Computed values

crystal	case	functional	remark	isotropic ¹⁷O HFCC [MHz]	anisotropic part b of the ¹⁷O hyperfine interaction (A∥ = a_iso + 2b) [MHz]	eQV_zz/h at the ¹⁷O nucleus [MHz]	Voronoi spin population of the atom [electrons]
monoclinic HfO2	Sn-Al pair (Sn_{Hf}–Al_{Hf}), charge 0, spin 1/2, about C1 symmetry, nucleus: O with 3 Hf at 2.03 to 2.16 Å, 2.92 Å from the atom with the most spin	DD-PBE0 on HSE06 geometries	a lower, rearranged state exists	-4.35	-4.83	-1.04	0.026